spinel Mg₂VO₄, point defect Ag_V, 1 out of 4; DFT-HSE06 (remark: doubtful); energy of substitution 8.82 eV
In₃Ga₂P₂Sb₃ (C2, monoclinic), point defect Ni_Ga, 1 out of 6; DFT-r2SCAN; energy of substitution 1.55 eV
cubic BaSnO3 (Pm-3m), Lu substituting for Sn, 1 in 8; DFT-PBEsol; energy of substitution -3.17 eV
Pt₃GaO₈ (R3̄m, rhombohedral), point defect Si_Ga, 1 out of 4; HSE06+D3(BJ); energy of substitution -4.24 eV